α-cristobalite SiO2(101) with a single-silanol density of 4.9 nm⁻², band of the C-N stretch of N bonded to C and Mo (mixed with the rock of CH3 bonded to C; skeletal bend at C bonded to three C and N; the lower in wavenumber of 2 such; one mode per cell) at the reacting site after the step O-H* + Mo(NtBu)2(NMe2)2 → O-Mo(NtBu)2(NMe2)* + HNMe2, A_cell = 1.6 nm² by r2SCAN+rVV10 (remark: the product may have lower forms) → mean bond distance of the stretching bonds 1.452 Å, k∥ (Cartesian, interatomic, along the bond) 14.4 eV/Å², proportion of the band due to the named motion 31 %
monoclinic hafnia (P21/c), La_Hf–Ta_Hf complex, charge +1, spin 1/2, about C1 symmetry, nucleus: O with 1 O at 2.09 Å and 4 Hf at 2.21 to 2.49 Å, 2.09 Å from the atom with the most spin by HSE06 → net p-electron spin within the atom's projector augmented-wave sphere 0.402 electrons